DFT results

At the r2SCAN level, trigonal Ba₃SnSb₂O₉ (P3̄m1) shows an absorption cross section per unit volume of a small sphere in water from 400 to 700 nm of 9.2 μm²/μm³ and an absorption cross section per unit volume of a small sphere in water from 700 to 1350 nm of 33 μm²/μm³.